First-principles data

With DFT-r2SCAN, we obtain for full-Heusler ZrCo2Ga (#225) (ε_biax = +2% in the (001) plane, all other strains zero) a net moment of 0.27 μB/atom.

With optB86b-vdW, we obtain for Fe4GaAl5 (P4/mmm) (spins ferromagnetic) a net moment of 0.14 μB/atom.

With r2SCAN+D3(BJ), we obtain for Br6 Hf1 Ti1 (#162) ((11-20) biaxial strain, ε = +4.5%) (remark: doubtful: the cells may be in different spin or electronic states, so their differences needn't come from the stated change) a net moment of 0.25 μB/atom.

Calculations on Ag1 Co4 Pd1 (#123) with DFT (LDA) yield a net moment of 1.15 μB/atom.

Calculations on Fe3CoNi8 (Cmmm) (+0.5% biaxial strain in the (001) plane) with r2SCAN+rVV10 yield a net moment of 1.38 μB/atom.

Calculations on Br6 Cr1 Cu2 (#146) with DFT-HSE06 yield a net moment of 0.22 μB/atom.

Calculations on WMn4Al (F-43m) with HSE03 (remark: doubtful) yield a net moment of 2.21 μB/atom.

Calculations on Hf2MoCoIr2Si3 (Amm2) with DFT-PBEsol yield a net moment of 0.03 μB/atom.

Calculations on Mn1 Pd1 S3 Se1 (#8) (+1.6% [010] uniaxial strain) with SCAN+rVV10 yield a net moment of 0.48 μB/atom.

With vdW-DF2, we obtain for Fe1 Mn4 Ni3 (#47) (+2% [010] uniaxial strain) a net moment of 1.98 μB/atom.

With DFT-PBEsol, we obtain for Cr1 F5 Mg1 (#15) a net moment of 0.43 μB/atom.

Calculations on Co5Pb (Cmmm) with MS2 yield a net moment of 1.36 μB/atom.

Calculations on Co1 Ni7 (#166) (lattice fixed to that of Mn7Co) with HISS (remark: doubtful: the cell isn't fully relaxed) yield a net moment of 1.18 μB/atom.

With DFT-HSE06, we obtain for Cr3 Cs1 K2 Te6 (#12) (ferromagnetic (001) planes stacked antiferromagnetically) a net moment of 0.00 μB/atom.

Calculations on WMn2B4 (Immm) (+3% biaxial strain in the (010) plane) with MS-PBEl yield a net moment of 0.54 μB/atom.

Calculations on CrPt2In (P4/mmm) (+2.4% biaxial strain in the (001) plane) with SCAN yield a net moment of 0.00 μB/atom.